compound  symmetry  functional  bulk modulus [GPa]
MgTiPtCu  F-43m  EAM (force field)  125
hexagonal Hf2Zr3TiN6  P-62m  SevenNet-l3i5 (machine-learned potential)  270
rhombohedral cesium hexafluoroarsenate  R-3m  PBEsol  11
tetragonal NbCuIn2  P4/mmm  PBEsol  127